{"formula": "interstitial O in loosely packed, low-density amorphous InGaZnO4 (4.75 g/cm³)", "case": "at a site where it rests at charge 0 as a peroxide ion, with O bonded to Zn at 1.95 Å, In at 2.15 Å, and O bonded to Zn at 2.12 Å, In at 2.29 Å, In at 2.31 Å", "xc": "HISS", "remark": "a learned potential made the glass; not checked against measurements, and a related check on crystals missed; one site in one model", "transition level below conduction band (0/-2) [eV]": 1.35, "transition level above valence band (0/-2) [eV]": 2.20}
{"formula": "C49 ZrSi2", "xc": "DFT-r2SCAN", "remark": "not checked against measurements", "product ρλ of resistivity and mean free path (constant mean free path, along a) [×10⁻¹⁶ Ω m²]": 22.0, "product ρλ of resistivity and mean free path (constant mean free path, along b) [×10⁻¹⁶ Ω m²]": 41.1, "product ρλ of resistivity and mean free path (constant mean free path, along c) [×10⁻¹⁶ Ω m²]": 18.3, "product ρλ of resistivity and mean free path (constant mean free path, averaged over directions) [×10⁻¹⁶ Ω m²]": 24.1}